Calculated properties

formula	symmetry	system	functional	plasma energy of the free electrons [eV]
RhSb2 (rhodium diantimonide)	Pa-3, #205	-	r2SCAN, from the optical spectrum	3.32
Li2BC	R3m	wavelength: 633, thickness: 10	PBE, from the optical spectrum	5.09
MgZnAl	Amm2	-	r2SCAN, from the optical spectrum	5.86
NaLi2Cu2S3	P-3m1, #164	-	r2SCAN, from the optical spectrum	3.04
CaMg4Pd	Pmma, #51	-	r2SCAN, from the optical spectrum	5.19
KNa2Bi3	Pmmm, #47	-	r2SCAN+rVV10, from the optical spectrum	5.41
ordered Mg0.5Zn0.5PtSn	P-4m2, #115	-	r2SCAN+rVV10, from the optical spectrum	7.29
Li7Mg4Cu7Sb2	P-3m1, #164	-	r2SCAN, from the optical spectrum	4.01